Mg2PN3 [Cmc21], In substituting for P, 1 in 8 | PBEsol+D3(BJ) | net spin magnetization integrated over the cell: 1.999 μ_B | largest local spin magnetic moment μ_spin: 0.337 μ_B